Calculated properties

Formula	Space group	Functional	Result
CuNbWO6	P-42_1m	r2SCAN	density 6.89 g/cm³; energy above competing phases 48 meV/atom; cohesive energy 6.12 eV/atom
Ta3WCo8BeGa3	Pm-3m	r2SCAN	density 11.71 g/cm³; energy above competing phases 53 meV/atom; cohesive energy 5.38 eV/atom; states at Fermi level 0.19 per eV per atom